Computed values

| crystal | space group | case | theory | remark | result |
|---|---|---|---|---|---|
| a-InGaZnO (In:Ga:Zn = 2:3:1) | - | O atom (bonded to 1 In, 2 Ga and 1 Zn at 1.87 to 2.31 Å), defect-free quenched configuration #5 | DFT (r2SCAN) | such values missed their lab check; a learned potential made the glass | oxygen-17 quadrupolar coupling C_Q 2.92 MHz; EFG tensor asymmetry 0.12 |
| hydroxyl-covered wurtzite-type ZnO(0001) bearing 5.6 bridge-bonded OH groups per square nanometer | - | Cl atom (bonded to Hf) of intact adsorbed HfCl4, adsorbate coverage of 0.92 per nm² | HSE06 ΔSCF on r2SCAN+rVV10 geometries | not checked against measurements; the slab has an unscreened polarization field; a bond of the surface opens | Cl 2p3/2 core-level shift (CLS) from the line of Cl bound to Hf in gas-phase HfCl<sub>4</sub> -3.59 eV |
| MgZnO2 (Pmc21) with Si on 12.5% of the Mg sites (2.6×10²¹ cm⁻³) | - | ordered alloy, periodic array of neutral dopants, at the undoped r2SCAN lattice, no spin-orbit coupling | DFT (r2SCAN) | not checked against measurements | E<sub>F</sub> − E<sub>C</sub> (rigid-band approximation, undoped host at the same electron concentration) 2.176 eV; rigid-band DOS at E<sub>F</sub> of the host at the same n-type carrier concentration 5.3e+21 per eV per cm³ |
| pristine (001) facet of monoclinic-phase HfO<sub>2</sub> | - | ordered monolayer of the sulfonic acid C10H5F17O3S (R-SO3H → RSO3* + H*, R = 1H,1H,2H,2H-perfluorodecyl, H* on a surface anion), grafting density 3.79 molecules/nm², 1 per simulation cell | rev-vdW-DF2 | - | number of tail bonds in the gauche conformation 0 per cell; average number of bonds between adsorbate and surface, N<sub>b</sub> 3 per molecule; bond length ⟨r(O_mol–Hf_surf)⟩ 2.37 angstrom |
| Cu(CH3NC(CH2)NCH3) adsorbed on Al/Cu-terminated θ-CuAl2(101) | - | - | r2SCAN+rVV10//rev-vdW-DF2 | the same calculation in rev-vdW-DF2 missed its lab check | formation energy ΔE<sub>f</sub> with respect to solid copper and gaseous CH<sub>4</sub>, NH<sub>3</sub> and H<sub>2</sub> 4.16 eV |
| amorphous In-Ga oxide (In:Ga = 1:1) | - | Ga atom (bonded to 4 O; 3.25 Å from the defect) at interstitial H (charge -1; as H on metal; nearest metals In at 1.8 Å, Ga at 2.9 Å, Ga at 3.0 Å, Ga at 3.2 Å and Ga at 3.3 Å) | DFT (r2SCAN) | such values missed their lab check; a learned potential made the glass; usually not the lowest form at this charge | ⁷¹Ga quadrupole coupling constant (C_Q) 24.1 MHz; EFG tensor asymmetry 0.47 |
| vitreous Hf<sub>2</sub>Si<sub>2</sub>O<sub>5</sub>N<sub>2</sub> | - | reaction Hf-O + HBr → Hf-Br + H-O of one molecule with one Hf-O bond, at one 2.05 Å bond picked for a low transition state, with the attacked Hf bonded to 4 O and 1 N, and the leaving O to 1 Si and 1 Hf at an angle of 139° to the bond | r2SCAN+rVV10 | a learned potential made the glass; other bonds change too; the molecule splits at another bond first; the attacked bond doesn't fully break | reaction-energy zero-point correction ΔZPE (free gas and pristine glass as reference) 0.15 eV |
| hydrogen-terminated germanium (110) with one Ge-H bond per top-layer atom | - | etch step (*Ge)(*GeH)Ge(OH)2 + H2O(g) + NH3(g) → (*Ge)Ge(OH)3 + *GeH2 + NH3(g) (H2O breaking the Ge-Ge chain bond, with NH3 as the proton's relay; once the site has reacted with 1 H2O), 1.36 nm² surface cell | r2SCAN+rVV10 | this method missed its lab check on barriers | energy barrier from the adsorbed reactants to the transition state 1.65 eV; E(TS) − E(separated reactants) 0.64 eV; backward barrier from the surface-bound products 0.41 eV |
| acetylacetone (enol) adsorbed on hydroxylated monoclinic ZrO2(-111), with 2.3 terminal OH, 2.3 bridging OH and 2.3 H2O per nm² | - | molecularly adsorbed at 0.75 per nm² | RPBE-D3//r2SCAN+rVV10 | not checked against measurements; at best metastable, as a reacted form is lower in r2SCAN+rVV10 | adsorbate binding energy E<sub>b</sub> (more negative = stronger binding) -0.92 eV |
| (101) surface of α-cristobalite SiO<sub>2</sub> with 4.9 Q³ silanols/nm² | - | band of the rock of CH3 bonded to Si (the highest in wavenumber of 3 such; 2 modes per cell) at the reacting site after the step O-H* + SiMe3(OMe) → O-SiMe2(OMe)* + CH4, cell area 1.6 nm² | r2SCAN+rVV10 | the product may have lower forms | assigned motion's contribution to the vibrational band 64 % |
| vitreous ZnSnO<sub>3</sub> | - | reaction Sn-O + H2O → Sn-OH + H-O of one molecule with one Sn-O bond, 2.29 Å bond (low-product choice), Sn attacked with 6 O neighbours, leaving O with 2 Zn and 2 Sn neighbours at 97°, 102° and 133° to the bond | PBE0-D3(BJ) on r2SCAN+rVV10 geometries | barely checked against measurements; a learned potential made the glass; other bonds change too; probably about 0.2 eV too low, to judge by coupled cluster on molecules; the search is unsure in glasses with a metal; the attacked bond doesn't fully break | energy of the activated complex relative to the free gas and the bare glass 1.37 eV; activation energy relative to the molecule's lowest-energy state next to the bond 1.72 eV |
| non-crystalline In-Ga oxide of metal composition In:Ga = 1:5 | - | Ga atom (with a share of the trapped electrons; neighbours O at 1.89, 2.05 and 2.08 Å; H at 2.08 Å; nearest metal Ga at 2.77 Å; 1.44 Å from the defect) at an O vacancy holding one H (charge -1; as H on metal; the missing O was bonded to 4 Ga; nearest metals Ga at 1.4 Å, Ga at 1.8 Å, Ga at 2.3 Å, Ga at 2.5 Å and Ga at 3.3 Å) | LAK ΔSCF on r2SCAN geometries | not checked against measurements; a learned potential made the glass; it may ionize in a larger cell; metals trap two of the electrons, and in HSE06 such forms are almost never as stable as charge +1; without the cell's charged background, about 0.2 eV higher per unit of positive charge | Ga 2p chemical shift in binding energy, referenced to the average of all Ga sites in the defect-free film -0.77 eV |
| H<sub>3</sub>PO<sub>4</sub>-mediated Hf–O bond scission in the HfO<sub>2</sub> model cluster Hf(OH)<sub>3</sub>-OHf(OH)<sub>3</sub> in water | - | 2 addl. explicit H2O, 1 M etchant, alt. path (not lowest found), ligand association at the metal first | LC-ωPBE-D3(BJ)/SMD//B3LYP-D4 | this method missed its lab check; the metal has fewer neighbors than in many solids, so may react far more easily than its film; the metal may hold too few waters; ωB97M-V's barriers on metals are below measured ones; forms with a further bridge, which can be much lower, were left out | Gibbs free energy barrier at 25 °C (largest rise from the reactants or any preceding minimum) 50.5 kJ mol⁻¹ |
| Mg1 O1 | Fm-3m | (Li<sub>Mg</sub>–F<sub>O</sub>) defect complex, ground-state structure at each charge state q | hybrid DFT (HSE06) | not checked against measurements | ΔE^f (q = 0, hydrostatic, ΔV/V<sub>0</sub> = -1.5%) 1 meV; ΔE^f (q = 0, hydrostatic, ΔV/V<sub>0</sub> = +1.5%) -6 meV; E<sub>f</sub>(ε) − E<sub>f</sub>(0) for charge state q = 0, biaxial strain ε = -2% in the (001) plane, most favorable orientation -26 meV; E<sub>f</sub>(ε) − E<sub>f</sub>(0) for charge state q = 0, biaxial strain ε = +2% in the (001) plane, most favorable orientation -42 meV; formation energy at -1% strain under [110] uniaxial stress relative to the unstrained crystal, charge state 0, energetically most favourable orientation -3 meV; formation energy at +1% strain under [110] uniaxial stress relative to the unstrained crystal, charge state 0, energetically most favourable orientation -8 meV |
| Cu | Fm-3m | Al-Co pair (Al on Cu's site and Co on Cu's site), 108-site supercell, 3.57 Å apart, on lattice sites 3.57 Å apart, sharing 4 host neighbours | DFT (r2SCAN) | - | minimum Co-Cu distance 2.53 angstrom; offset Δr(Co) from the lattice site 0.00 angstrom |
| cubic CaF<sub>2</sub> | - | (V<sub>F</sub>–Y<sub>Ca</sub>) defect complex, ground-state structure at each charge state q | DD-r2SCAN | not checked against measurements | relaxation volume in charge state 0 3.1 Å3; formation energy sensitivity to equibiaxial tensile strain in the (001) plane for the defect with charge 0, ∂E<sub>form</sub>/∂ε -26 meV/%; dE_f/dε for uniaxial stress ∥ [110] (ε > 0 in tension, q = 0, min. over orientations) -10 meV/%; strain sensitivity of the defect formation energy under [110] uniaxial tensile stress, signed maximum over orientations (q = 0) -4 meV/% |